Calculated properties

Compound & Case & Theory & Remark & Result \\
\hline
NH2/NH-terminated β-Si3N4(0001) (6.0 and 6.0 nm⁻², respectively) & reaction N-SiH2(NEt2)* + NH3 + NH3 → N-SiH2(NH2)* + HNEt2 + NH3 (co-reactant's ligand exchange; following N-H* + SiH2(NEt2)2 → N-SiH2(NEt2)* + HNEt2; the grafted Si is bonded to one NH of the surface), in-plane supercell area of 1.50 nm² & transition-state theory on HSE06-D3(BJ)//r2SCAN+rVV10 with a ωB97M-V cluster correction & r2SCAN+rVV10 missed its lab check on barriers & log10(k/s⁻¹) from the adsorbed state at 100 °C -9.6; log10(k/s⁻¹) from the adsorbed state at 200 °C -5.9; log10(k/s⁻¹) from the adsorbed state at 300 °C -3.5; log10(k/s⁻¹) from the adsorbed state at 400 °C -1.8 \\
bare HfO2(-111) in the monoclinic phase & reaction SiH3* → SiH2* + H* (further dissociation; following SiH3(NiPr2) → SiH3* + NiPr2*; the grafted Si is bonded to one O of the surface), in-plane supercell area of 1.31 nm² & transition-state theory on r2SCAN+rVV10 & not checked against measurements & log₁₀(k/s⁻¹) for barrier crossing at 100 °C 1.6; log₁₀(k/s⁻¹) for barrier crossing at 200 °C 3.7; log₁₀(k/s⁻¹) for barrier crossing at 300 °C 5.1; log₁₀(k/s⁻¹) for barrier crossing at 400 °C 6.1 \\
amorphous Ta2O5 with 4.7 OH/nm² & reaction O-H* + AlMe2(OiPr) → O-AlMe(OiPr)* + CH4 (first ligand exchange), A = 1.27 nm² per surface cell & transition-state theory on ωB97M-V//r2SCAN+rVV10 & r2SCAN+rVV10 missed its lab check on barriers; one patch of a glass that a learned potential made & log10(k/s⁻¹) from the adsorbed state at 100 °C 0.5; log10(k/s⁻¹) from the adsorbed state at 200 °C 2.9; log10(k/s⁻¹) from the adsorbed state at 300 °C 4.4; log10(k/s⁻¹) from the adsorbed state at 400 °C 5.5 \\
α-cristobalite SiO2(101) with single silanols (one OH per surface Si) at 4.9 per nm² & reaction Sn-O-H* + HfCl4 → Sn-O-HfCl3* + HCl (next cycle's ligand exchange; following O-H* + SnCl4 → O-SnCl3* + HCl and then O-SnCl3* + H2O → O-SnCl2(OH)* + HCl and then O-SnCl2(OH)* + H2O → O-SnCl(OH)2* + HCl and then O-SnCl(OH)2* + H2O → O-Sn(OH)3* + HCl; the grafted Sn is bonded to one O and one OH of the surface), A = 1.63 nm² per surface cell & transition-state theory on ωB97M-V//r2SCAN+rVV10 & r2SCAN+rVV10 missed its lab check on barriers; a lower path may exist; the products lie above the transition state; the starting surface has a lower form & log10(k/s⁻¹) from the adsorbed state at 100 °C 0.4; log10(k/s⁻¹) from the adsorbed state at 200 °C 3.1 \\
adsorbate-free Nb(110) & reaction N2H4 → NH2* + NH2* (dissociative adsorption), A = 1.23 nm² per surface cell & transition-state theory on RPBE//r2SCAN+rVV10 & r2SCAN+rVV10 missed its lab check on barriers & log10(k/s⁻¹) from the adsorbed state at 100 °C 7.8; log10(k/s⁻¹) from the adsorbed state at 200 °C 8.9; log10(k/s⁻¹) from the adsorbed state at 300 °C 9.6; log10(k/s⁻¹) from the adsorbed state at 400 °C 10.1 \\
RuAl(110) with 1.0 F per square nanometre adsorbed on its terrace & etch step *Ru + *F → RuF(g) (the Ru is an adatom, and takes F from the terrace), surface area of 1.00 nm² per cell & transition-state theory on RPBE//r2SCAN+rVV10 & not checked against measurements; its electronic state is in doubt; r2SCAN+rVV10's magnetism here may be an artefact; the products lie above the transition state & log10 of the rate constant for crossing the barrier (in s⁻¹) at 25 °C 11.1; log10 of the rate constant for crossing the barrier (in s⁻¹) at 250 °C 11.7; log10 of the rate constant for crossing the barrier (in s⁻¹) at 600 °C 12.0 \\
adsorbate-free Cu(111) & reaction O2 → O* + O* (dissociative adsorption), A = 0.88 nm² per surface cell & transition-state theory on rev-vdW-DF2//r2SCAN+rVV10 & r2SCAN+rVV10 missed its lab check on barriers & log10(k/s⁻¹) from the adsorbed state at 100 °C 11.9 \\
otherwise clean InP(110) surface & reaction SiH3* → SiH2* + H* (decomposition of an adsorbed fragment; the group's H moves to a surface P atom that is three or more bonds from its site, and its Si atom bonds to a surface In atom that is two bonds from its site) at two bonded surface atoms (In-SiH3 and P-H), A = 1.47 nm² per surface cell & transition-state theory on RPBE//r2SCAN+rVV10 & r2SCAN+rVV10 missed its lab check on barriers & log10 of the rate constant in s⁻¹ at 400 °C 2.2; log10 of the rate constant in s⁻¹ at 550 °C 4.0; log10 of the rate constant in s⁻¹ at 700 °C 5.3 \\